Computed values

Q: What does LAK on r2SCAN geometries give for an O atom (bonded to 3 Ga; 2.41 Å from the defect) at an O vacancy holding one H (charge -1; as H on metal; the missing O was bonded to 3 Ga; nearest metals Ga at 1.6 Å, Ga at 1.8 Å, Ga at 2.5 Å, Ga at 3.4 Å and Ga at 3.6 Å) in indium gallium oxide (amorphous, 1 In per 5 Ga) (remark: such values missed their lab check; a learned potential made the glass; metals trap two of the electrons, and in HSE06 such forms are almost never as stable as charge +1)?
A: The quadrupole coupling C_Q of ¹⁷O is 5.22 MHz.

Q: What does HSE06 hybrid DFT give for a vacant oxygen site near the boundary between (11-20)-oriented ZnO and its amorphous Al2O3 overlayer (3.9 Å into the ZnO from interface 2, site bonded to 4 Zn) (remark: one site in one model; a metastable level; this method missed its lab check; includes rebonding)?
A: The vertical level above valence band of ZnO (charge +1 to 0) is 2.57 eV, the relaxation energy after the vertical transition (charge +1 to 0) is 1.14 eV, the vertical level above valence band of ZnO (charge 0 to +1) is 0.27 eV, the relaxation energy after the vertical transition (charge 0 to +1) is 1.15 eV and the mass-weighted displacement ΔQ between the charge states (+1/0) is 5.9 amu^½ Å.